DFT results

hexagonal ordered K$_{0.5}$Na$_{0.5}$S (P6$_3$/mmc, #194) by r2SCAN+rVV10 → magnetization M 0.00 μB per atom
cubic Li$_2$ZnCl$_4$ (lithium tetrachlorozincate) (Fd$\bar{3}$m, #227) by DFT (PBE) → magnetization M 0.00 μB per atom
Rb2UBr6 (C2/m, No. 12) by r2SCAN+rVV10 → magnetization M 0.00 μB per atom
tetragonal CsMgTaO$_4$ (I$\bar{4}$, #82) by r2SCAN meta-GGA → magnetization M 0.00 μB per atom
cubic GdRhH$_3$ (Pm$\bar{3}$m, #221) by r2SCAN meta-GGA → magnetization M 1.50 μB per atom
hexagonal Nb$_3$C$_{14}$Te$_6$ (P$\bar{6}$, #174) by r2SCAN+rVV10 (remark: the magnetic order is undecided) → magnetization M 0.13 μB per atom
rhombohedral NiMnS$_2$ (R$\bar{3}$m, #166) by HSE06 hybrid DFT → magnetization M 0.00 μB per atom
rhombohedral Pb$_2$TeI$_2$ (R$\bar{3}$m, #166) by rev-vdW-DF2 → magnetization M 0.00 μB per atom
Cu2Fe3S10 (P2/m) by DFT (PBE) → magnetization M 0.00 μB per atom
GeH4 (R-3m) by r2SCAN+rVV10 → magnetization M 0.00 μB per atom
tetragonal Mg$_4$VO$_5$ (I4/mmm, #139) by r2SCAN meta-GGA → magnetization M 0.00 μB per atom
tetragonal MnSiN$_2$ (manganese silicon nitride) (I$\bar{4}$2d, #122) by r2SCAN meta-GGA → magnetization M 0.00 μB per atom
tetragonal GdB$_2$C$_2$ (P4/mbm, #127) by DFT (PBE) → magnetization M 0.00 μB per atom
rhombohedral ThPa$_2$Hf$_2$P$_5$ (R$\bar{3}$m, #166) by r2SCAN meta-GGA → magnetization M 0.00 μB per atom
cubic Hf$_3$Pt$_3$Sb$_4$ (I$\bar{4}$3d, #220) by r2SCAN meta-GGA → magnetization M 0.00 μB per atom
orthorhombic K$_2$S$_2$O$_7$ (potassium pyrosulfate) (Imm2, #44) by r2SCAN meta-GGA → magnetization M 0.00 μB per atom
tetragonal AuAlSe$_2$ (P4$_2$/m, #84) by HSEsol → magnetization M 0.00 μB per atom
orthorhombic RaAl$_2$Te$_4$ (Cccm, #66) by r2SCAN+rVV10 → magnetization M 0.00 μB per atom
monoclinic NaScSnF$_6$ (C2/c, #15) by r2SCAN meta-GGA → magnetization M 0.00 μB per atom
cubic Mn$_3$IrC (Pm$\bar{3}$m, #221) by r2SCAN meta-GGA → magnetization M 0.00 μB per atom
orthorhombic Na$_2$CaO$_2$ (Pbcn, #60) by r2SCAN meta-GGA → magnetization M 0.00 μB per atom
monoclinic Cu$_2$ZnSiS$_4$ (copper zinc silicon sulfide) (Pc, #7) by r2SCAN meta-GGA → magnetization M 0.00 μB per atom
rhombohedral NiCo$_2$TeO$_6$ (R3, #146) by r2SCAN+U → magnetization M 0.00 μB per atom
monoclinic RaFeF$_6$ (C2/m, #12) by r2SCAN+U (remark: the magnetic order is undecided) → magnetization M 0.50 μB per atom